compound & case & method & on-site force constant (stiffest axis, with all other atoms held) [eV/Å²] & on-site force constant (middle axis, with all other atoms held) [eV/Å²] & on-site force constant (softest axis, with all other atoms held) [eV/Å²] \\
\hline
c-boron nitride & carbon–hydrogen defect pair (C$_{\mathrm{B}}$–H$_{\mathrm{i}}$), charge -2, C1 but nearly Cs symmetry, atom: the defect's C, with 1 H, 2 N and 1 B as neighbours & r2SCAN & 71.3 & 47.3 & 39.8 \\